Calculated properties

Formula; Space group; Case; Method; Remark; Substitution energy [eV]
Sr-Ca compound Sr5Ca2; C2/m; Hf substituting for Ca (Hf_Ca), 1 in 8; DFT (PBEsol); -; 2.68
Rb2K2CdP2; R-3m; Ba substituting for Rb, 1 in 8; r2SCAN+D3(BJ); -; -0.32
zircon-type scandium vanadate; -; Nb substituting for Sc (Nb_Sc), 1 in 6; vdW-DF3-opt1; -; 3.74
ZrRhAu; I4mm; Cu substituting for Rh, 1 in 9; vdW-DF3-opt1; doubtful: it includes the strain energy of another functional's geometry; 0.28